First-principles data

* Z phase (CrNNb): r2SCAN mean Bader atomic volume of chromium 12.2 Å3, mean Bader atomic volume of niobium 11.7 Å3, mean Bader atomic volume of nitrogen 10.0 Å3
* LaNaO6Zr2 [Imm2, no. 44]: r2SCAN+SOC valence-band spin-splitting energy 0.00 meV, conduction-electron spin splitting 6 meV, SOC-induced spin-splitting parameter α (conduction band) 0.10 eV Å
* Cs2Mo7O22 [C2/c, no. 15]: r2SCAN formation energy from the elements -2.1 eV atom⁻¹
* F6Na2W [P4_2/mnm, no. 136]: r2SCAN+U shifted to the HSE06 gap long-wavelength refractive index 1.48, optical permittivity ε_opt 2.20, 589 nm refractive index 1.50, birefringence Δn at long wavelengths 0.012, birefringence (λ = 589 nm) 0.015, E_onset (direct absorption, α = 1/μm) 6.06 eV
* Cl2F2Fe [Cmmm, no. 65]: r2SCAN+U+rVV10 splitting between the top valence band and the next same-spin band 0.02 eV
* Ag12Au3Ga [P4/mmm]: r2SCAN electronic DOS at the Fermi energy 0.27 per eV per atom
* HfNZr2 [Cmc2_1, no. 36]: r2SCAN single-crystal elastic constant C44 62.3 GPa, single-crystal elastic constant C55 94.2 GPa, single-crystal elastic constant C66 65.0 GPa
* In7La [Fm-3m, no. 225]: r2SCAN Re εr at 633 nm wavelength -29, imaginary part of the relative permittivity at 633 nm 22